| formula | space group | case | functional | remark | result |
|---|---|---|---|---|---|
| a-In-Ga-O (cation ratio In:Ga = 1:1) | - | O atom (neighbours Ga at 1.85 Å (which has 4 O), In at 2.00 Å (5 O), In at 2.03 Å (5 O); 2.68 Å from the defect) at an O vacancy holding one H (charge +1; as H on metal; the missing O was bonded to 3 In and 1 Ga; nearest metals Ga at 1.9 Å, In at 2.3 Å, In at 2.6 Å, In at 2.7 Å and Ga at 3.6 Å) | HSE06 ΔSCF on r2SCAN geometries | not checked against measurements; a learned potential made the glass; without the cell's charged background, about 0.2 eV higher per unit of positive charge | O 1s core-level shift (CLS) from the mean O binding energy in the pristine film 0.43 eV |
| amorphous In-Ga-Zn-O (In:Ga:Zn = 10:1:1) | - | O atom (neighbours Zn at 1.88 Å (which has 3 O), In at 2.18 Å (5 O), In at 2.29 Å (6 O), In at 2.36 Å (6 O); 2.85 Å from the defect) at an O vacancy (charge +2; the missing O was bonded to 2 In and 1 Zn; nearest metals In at 2.4 Å, Zn at 2.5 Å, In at 2.6 Å, In at 3.3 Å and In at 3.6 Å) | r2SCAN ΔSCF | not checked against measurements; a learned potential made the glass; the structure isn't a minimum in HSE06; includes a lasting rearrangement of the glass; without the cell's charged background, about 0.2 eV higher per unit of positive charge | O 1s core-level shift (CLS) from the mean O binding energy in the pristine film 0.31 eV |
| a-HfO2/a-InGa3Zn2O8 stack | - | O atom (bonded to 2 Ga at 1.81 to 1.88 Å and 1 Zn at 1.93 Å; 3.2 Å from the defect's centre; 5.6 Å into the amorphous InGa3Zn2O8 from the other interface) at an O vacancy with added N (charge -1; 6.2 Å into the amorphous InGa3Zn2O8 from the interface) in a stack | HSE06 ΔSCF | atoms' shifts narrowly missed their lab check; one small model of the interface; includes a wider rearrangement of the stack | O 1s core-level shift relative to the same atom in the defect-free structure -0.37 eV |
| bare anatase TiO2(101) | - | O atom (bonded to H and O; donating an H bond to O) of intact adsorbed H2O2, coverage 0.86 per nm² | HSE06 ΔSCF on r2SCAN+rVV10 geometries | not checked against measurements; less sure, as electrons probably drifted into a level that the hole pulls down | O 1s core-level shift (CLS) referenced to the O with H and O as bonded neighbors in isolated gas-phase H2O2 -1.65 eV |
| Al2O3/cation-terminated In0.5Ga0.5As(001) | - | O atom (bonded to 1 Ga at 1.83 Å, 1 Al at 1.86 Å and 1 In at 2.24 Å; 1.8 Å from the defect's centre; 0.4 Å into the amorphous Al2O3 from the interface) at a Ga dangling bond (backed by two As and one O) (charge +1; 0.8 Å into the In0.5Ga0.5As from the interface) in a stack | HSE06 ΔSCF | atoms' shifts narrowly missed their lab check; one small model of the interface; the alloy is an ordered stand-in | O 1s core-level shift relative to the same atom in the defect-free structure 0.61 eV |
| hydroxylated α-cristobalite SiO2(101) (single silanols, 4.9 OH/nm²) | - | O atom (in C4H13N2OSi; bonded to H and Si; accepting an H bond from O, donating an H bond to O) of the adsorbed product of the step O-SiH(NMe2)2* + H2O2 → O-Si(NMe2)2(OH)* + H2O (earlier: SiH(NMe2)3 binds at O-H and loses NMe2 as HNMe2), coverage 0.61 per nm² | PBEsol ΔSCF on r2SCAN+rVV10 geometries | not checked against measurements; the product may have lower forms | O 1s core-level shift (CLS) referenced to the O with H and O as bonded neighbors in isolated gas-phase H2O2 -2.47 eV |
| amorphous In-Ga-Zn-O (In:Ga:Zn = 4:2:3) | - | O atom (neighbours Ga at 1.86 Å (which has 4 O), Zn at 1.92 Å (4 O), Zn at 2.05 Å (5 O); 2.64 Å from the defect) at an O vacancy with one H 2.7 Å away (charge -1; as H on metal; the missing O was bonded to 1 In, 1 Ga and 1 Zn; the metals nearest to the vacant site are Zn at 1.8 Å, In at 1.8 Å, In at 2.8 Å, In at 2.9 Å and Ga at 3.1 Å) | LAK ΔSCF on r2SCAN geometries | not checked against measurements; a learned potential made the glass; metals trap two of the electrons, and in HSE06 such forms are almost never as stable as charge +1; without the cell's charged background, about 0.2 eV higher per unit of positive charge | O 1s core-level shift (CLS) from the mean O binding energy in the pristine film -0.39 eV |
| amorphous In-Ga-Zn-O (In:Ga:Zn = 5:1:6) | - | O atom (neighbours Ga at 2.07 Å (which has 4 O), In at 2.16 Å (4 O), In at 2.18 Å (5 O), Zn at 2.18 Å (5 O); 2.15 Å from the defect) at an O vacancy (charge 0; the missing O was bonded to 2 In and 1 Ga; nearest metals In at 1.6 Å, Ga at 1.7 Å, In at 2.4 Å, Zn at 3.3 Å and In at 3.6 Å) | LAK ΔSCF on r2SCAN geometries | not checked against measurements; a learned potential made the glass; it may ionize in a larger cell | O 1s core-level shift (CLS) from the mean O binding energy in the pristine film 0.27 eV |
| a-HfO2/a-In3GaZn2O8 stack | - | O atom (bonded to 1 H at 0.96 Å, 1 Zn at 2.07 Å and 2 Hf at 2.28 to 2.53 Å; bonded to the added H; 0.3 Å into the amorphous In3GaZn2O8 from the interface) at N on O's site with added H (charge +6; 1.2 Å into the amorphous In3GaZn2O8 from the interface) in a stack | HSE06 ΔSCF | atoms' shifts narrowly missed their lab check; one small model of the interface; includes a wider rearrangement of the stack; atoms move off their sites | O 1s core-level shift relative to the same atom in the defect-free structure 2.52 eV |
| a-In-Zn-O (cation ratio In:Zn = 5:1) | - | O atom (neighbours In at 2.09 Å (which has 5 O), In at 2.21 Å (5 O), In at 2.25 Å (5 O), In at 2.29 Å (6 O); 2.47 Å from the defect) at an O vacancy with one H 3.4 Å away (charge -1; as H on metal; the missing O was bonded to 3 In and 1 Zn; the metals nearest to the vacant site are In at 1.7 Å, In at 2.0 Å, In at 2.4 Å, In at 2.5 Å and Zn at 3.7 Å) | LAK ΔSCF on r2SCAN geometries | not checked against measurements; a learned potential made the glass; the structure isn't a minimum in HSE06; it may ionize in a larger cell; metals trap two of the electrons, and in HSE06 such forms are almost never as stable as charge +1; without the cell's charged background, about 0.2 eV higher per unit of positive charge | O 1s core-level shift (CLS) from the mean O binding energy in the pristine film 0.12 eV |
| monoclinic HfO2(001) slab supported on non-crystalline SiO2 | - | O atom (bonded to 2 Si at 1.58 to 1.70 Å with an angle of 133°; 3.1 Å from the defect's centre; 2.8 Å into the amorphous SiO2 from the interface) at an O vacancy with added 2 F (charge -2; 0.2 Å into the amorphous SiO2 from the interface) in a stack | PBEsol ΔSCF on HSE06 geometries | atoms' shifts narrowly missed their lab check; one small model of the interface; atoms move off their sites | O 1s core-level shift relative to the same atom in the defect-free structure -2.57 eV; initial-state O 1s binding energy shift relative to the same atom in the defect-free structure -2.36 eV; contribution of final-state screening to the oxygen 1s XPS shift compared with the same atom without the defect -0.21 eV |
| a-Ga-Zn-O (cation ratio Ga:Zn = 2:1) | - | O atom (neighbours Ga at 1.84 Å (which has 4 O), Ga at 1.86 Å (4 O), Ga at 1.89 Å (5 O)), defect-free, quenched sample 3 | LAK ΔSCF on r2SCAN geometries | not checked against measurements; a learned potential made the glass | O 1s core-level shift (CLS) from the mean O binding energy in the pristine film 0.43 eV |
| cubic Y2O3 | Ia-3, No. 206 | interstitial hydrogen atom paired with a silicon-for-yttrium substitution (H_i–Si_Y), charge +2, on the Y site with 6 O at 2.25 to 2.33 Å, atom: O with 1 H at 0.99 Å, 3 Y at 2.26 to 2.31 Å and 1 O at 2.58 Å, 1.0 Å from the defect | HSE06 ΔSCF on r2SCAN geometries | such values missed their lab check | O 1s binding energy shift with respect to the pristine bulk 2.59 eV |
| a-Ga-Zn-O (cation ratio Ga:Zn = 1:1) | - | O atom (neighbours Ga at 1.87 Å (which has 4 O), Ga at 1.93 Å (3 O), Zn at 2.10 Å (4 O); 2.94 Å from the defect) at an O vacancy (charge 0; the missing O was bonded to 2 Ga and 1 Zn; nearest metals Ga at 1.2 Å, Ga at 1.6 Å, Zn at 2.1 Å, Zn at 2.8 Å and Ga at 3.2 Å) | HSE06 ΔSCF on r2SCAN geometries | not checked against measurements; a learned potential made the glass | O 1s core-level shift (CLS) from the mean O binding energy in the pristine film 0.02 eV |
| hydrogen-terminated silicon (110) with one hydrogen atom on each outermost silicon atom | - | O atom (bonded to 2 Si of the surface) of reacted N2O (split into N2 (with no bond to the surface) and O (on Si)), coverage 0.80 per nm² | PBEsol ΔSCF on r2SCAN+rVV10 geometries | not checked against measurements; other products may be lower | O 1s core-level shift (CLS) from the line of O bound to N in gas-phase N2O -5.82 eV |
| SiO2 on the (0001) and (000-1) surfaces of 4H-SiC | - | O atom (bonded to 2 Si at 1.61 to 1.62 Å with an angle of 157°; 3.3 Å from the defect's centre; 2.2 Å into the amorphous SiO2 from the interface at the C face (000-1) of 4H-SiC) at a C dangling bond (backed by three Si) with added Cl (charge 0; 0.1 Å into the 4H-SiC from the interface at the C face (000-1) of 4H-SiC) in a stack | PBEsol ΔSCF on HSE06 geometries | atoms' shifts narrowly missed their lab check; one small model of the interface | O 1s core-level shift relative to the same atom in the defect-free structure -0.26 eV; initial-state O 1s binding energy shift relative to the same atom in the defect-free structure -0.23 eV; contribution of final-state screening to the oxygen 1s XPS shift compared with the same atom without the defect -0.03 eV |
| a-Al2O3/a-In3GaZn2O8 stack | - | O atom (bonded to 1 H at 0.97 Å and 3 Al at 1.91 to 1.99 Å; bonded to the added H; 4.6 Å into the amorphous Al2O3 from the interface) at an O vacancy with added H and F (charge +2; 1.5 Å into the amorphous Al2O3 from the interface) in a stack | PBEsol ΔSCF on HSE06 geometries | atoms' shifts narrowly missed their lab check; one small model of the interface; includes a wider rearrangement of the stack | O 1s core-level shift with respect to the mean binding energy in the interior of a-Al2O3 without the defect 2.25 eV; ΔE_init(O 1s) relative to the mean binding energy inside defect-free a-Al2O3 1.84 eV; final-state shift ΔE_FS(O 1s) vs. the mean line inside a-Al2O3 without the defect 0.41 eV |
| amorphous In-Ga-Zn-O (In:Ga:Zn = 3:2:1) | - | random atom, defect-free | r2SCAN ΔSCF | not checked against measurements; a learned potential made the glass | O 1s BE shift vs. the defect-free film's O mean (average of the 4 sites with 2 In, 1 Ga, and 1 Zn nearest neighbors) 0.22 eV; mean O 1s binding-energy shift of the 3 sites coordinated by 2 In and 1 Zn, referenced to the mean for O in the defect-free film -0.40 eV; mean O 1s binding-energy shift of the 7 sites coordinated by 3 In and 1 Ga, referenced to the mean for O in the defect-free film 0.00 eV; mean O 1s binding-energy shift of the 5 sites coordinated by 3 In and 1 Zn, referenced to the mean for O in the defect-free film -0.12 eV; O 1s BE shift vs. the defect-free film's O mean (average of the 5 sites with 4 In as bonded neighbors) -0.27 eV; mean O 1s binding-energy shift of the 3 sites coordinated by 1 In and 2 Ga, referenced to the mean for O in the defect-free film -0.41 eV |
| SiO2 on Si(001) under 1.5% biaxial compression | - | O atom (bonded to 2 Si at 1.62 to 1.66 Å with an angle of 130°; 3.3 Å from the defect's centre; 0.8 Å into the amorphous SiO2 from the interface) at a Si dangling bond (backed by three Si) (charge 0; spin moment 1 μB; 0.9 Å into the Si from the interface) in a stack | HSE06 ΔSCF | atoms' shifts narrowly missed their lab check; one small model of the interface; the mean of any spin-split line | O 1s core-level shift with respect to the mean binding energy in the interior of a-SiO2 without the defect -1.14 eV |
| a-In-Ga-O (cation ratio In:Ga = 1:5) | - | O atom (neighbours Ga at 1.86 Å (which has 4 O), Ga at 1.89 Å (3 O), In at 2.13 Å (6 O); 2.42 Å from the defect) at an O vacancy holding one H (charge -1; as H on metal; the missing O was bonded to 1 In and 2 Ga; nearest metals Ga at 1.4 Å, Ga at 1.6 Å, In at 2.4 Å, Ga at 2.9 Å and Ga at 3.4 Å) | HSE06 ΔSCF on r2SCAN geometries | not checked against measurements; a learned potential made the glass; metals trap two of the electrons, and in HSE06 such forms are almost never as stable as charge +1; without the cell's charged background, about 0.2 eV higher per unit of positive charge | O 1s core-level shift (CLS) from the mean O binding energy in the pristine film -0.75 eV |
| hydroxylated (001) surface of monoclinic HfO2 with 7.6 bridging OH groups per nm² | - | O atom (bonded to C, and to Hf of the surface) of intact adsorbed acetic acid, coverage 0.95 per nm² | PBEsol ΔSCF on r2SCAN+rVV10 geometries | not checked against measurements; at best metastable, as a reacted form is lower | O 1s core-level shift (CLS) from the line of O bound to C in gas-phase AcOH -0.40 eV |
| bixbyite In2O3 | Ia-3, No. 206 | nitrogen-for-oxygen substitution paired with a gallium-for-indium substitution (NO–GaIn), charge +1, on the In site with 6 O at 2.13 to 2.23 Å, atom: O with 1 N at 1.56 Å and 2 In at 2.23 to 2.26 Å, 1.6 Å from the defect | HSE06 ΔSCF on r2SCAN geometries | such values missed their lab check | O 1s binding energy shift with respect to the pristine bulk 1.39 eV |
| a-HfO2/a-InGaZnO4 stack | - | O atom (bonded to 1 Zn at 1.91 Å and 2 In at 2.04 to 2.14 Å; 5.2 Å from the defect's centre; 5.3 Å into the amorphous InGaZnO4 from the interface) at a Ga vacancy with added 2 H (charge +2; spin moment 1 μB; 2.3 Å into the amorphous InGaZnO4 from the interface) in a stack | HSE06 ΔSCF | atoms' shifts narrowly missed their lab check; one small model of the interface; the mean of any spin-split line; includes a wider rearrangement of the stack; atoms move off their sites | O 1s core-level shift with respect to the mean binding energy in the interior of a-InGaZnO4 without the defect -0.53 eV |
| SiO2 (amorphous) on Ga2O3(-201) (β phase) | - | O atom (bonded to 2 Si at 1.62 Å with an angle of 165°; 5.5 Å from the defect's centre; 4.3 Å into the amorphous SiO2 from the interface) at an O vacancy (charge 0; 1.3 Å into the amorphous SiO2 from the interface) in a stack | r2SCAN ΔSCF on HSE06 geometries | atoms' shifts narrowly missed their lab check; one small model of the interface; includes this model's interface dipole | O 1s binding-energy shift (ΔE_B) with respect to the average line in the β-Ga2O3 without the defect 1.36 eV |
| adsorbate-free Ru(0001) | - | O atom (bonded to C and Hf) of intact adsorbed Hf(OtBu)4, coverage 0.63 per nm² | RPBE ΔSCF on r2SCAN+rVV10 geometries | not checked against measurements | core-level O 1s binding-energy shift (relative to O bonded to C and Hf in gaseous Hf(OtBu)4, after adding the adsorbate-free surface's work function) -0.35 eV |
| amorphous In-Ga-Zn oxide (In:Ga:Zn = 2:3:1) | - | O atom (neighbours Ga at 1.81 Å (which has 4 O), Ga at 1.86 Å (4 O); 3.0 Å from the defect) at interstitial H (charge -1; as H on metal; nearest metals In at 1.8 Å, Zn at 1.9 Å, Ga at 2.3 Å, In at 2.6 Å and In at 3.5 Å) | LAK ΔSCF on r2SCAN geometries | not checked against measurements; a learned potential made the glass; usually not the lowest form at this charge; includes a lasting rearrangement of the glass; without the cell's charged background, about 0.2 eV higher per unit of positive charge | O 1s core-level shift (CLS) from the mean O binding energy in the pristine film -0.26 eV |
| monoclinic ZrO2 | P21/c, No. 14 | titanium-for-zirconium substitution paired with a fluorine-for-oxygen substitution (TiZr–FO), charge +1, on the O site with 3 Zr at 2.05 to 2.16 Å, atom: O with 1 Ti at 1.88 Å and 2 Zr at 2.17 to 2.21 Å, 1.9 Å from the defect | HSE06 ΔSCF on r2SCAN geometries | such values missed their lab check | O 1s XPS chemical shift vs. the equivalent site in the defect-free crystal 0.36 eV; O 1s core-level binding energy shift relative to the average over O sites in the perfect crystal 0.12 eV |
| a-SiO2/a-InGaZnO4 stack | - | O atom (bonded to 2 Ga at 1.83 Å with an angle of 139°; 2.9 Å from the defect's centre; 3.0 Å into the amorphous InGaZnO4 from the interface) at an O vacancy with 2 N in place of 2 O beside it (charge 0; 1.0 Å into the amorphous InGaZnO4 from the interface) in a stack | HSE06 ΔSCF | atoms' shifts narrowly missed their lab check; one small model of the interface; includes a wider rearrangement of the stack | O 1s core-level shift with respect to the mean binding energy in the interior of a-InGaZnO4 without the defect -0.28 eV |
| hexagonal La2O3 | P-3m1 | Al on La's site next to Hf on La's site, charge +1, atom: O with 1 Al at 1.80 Å, 1 Hf at 2.12 Å and 2 La at 2.48 to 2.49 Å, 1.8 Å from the defect | HSE06 ΔSCF on r2SCAN geometries | such values missed their lab check | O 1s XPS chemical shift vs. the equivalent site in the defect-free crystal 0.95 eV; O 1s core-level binding energy shift relative to the average over O sites in the perfect crystal 1.08 eV |
| amorphous In-Ga oxide (In:Ga = 1:2) | - | O atom (neighbours Ga at 1.90 Å (which has 5 O), Ga at 1.91 Å (5 O), In at 2.15 Å (5 O)), defect-free, quenched sample 5 | r2SCAN ΔSCF | not checked against measurements; a learned potential made the glass | O 1s core-level shift (CLS) from the mean O binding energy in the pristine film -0.65 eV |
| amorphous In-Ga-Zn oxide (In:Ga:Zn = 3:1:1) | - | O atom (neighbours In at 2.04 Å (which has 5 O), In at 2.08 Å (6 O), In at 2.10 Å (4 O); 2.67 Å from the defect) at an O vacancy holding one H (charge -1; as H on metal; the missing O was bonded to 2 In and 2 Zn; nearest metals Zn at 1.7 Å, In at 1.9 Å, Zn at 2.2 Å, In at 2.4 Å and Zn at 3.3 Å) | LAK ΔSCF on r2SCAN geometries | not checked against measurements; a learned potential made the glass; it may ionize in a larger cell; metals trap two of the electrons, and in HSE06 such forms are almost never as stable as charge +1; without the cell's charged background, about 0.2 eV higher per unit of positive charge | O 1s core-level shift (CLS) from the mean O binding energy in the pristine film -0.57 eV |
| amorphous Ga2O3 | - | O atom (neighbours Ga at 1.86 Å (which has 4 O), Ga at 1.87 Å (4 O), Ga at 1.90 Å (4 O)), defect-free, quenched sample 7 | r2SCAN ΔSCF | not checked against measurements; a learned potential made the glass | O 1s core-level shift (CLS) from the mean O binding energy in the pristine film 0.93 eV |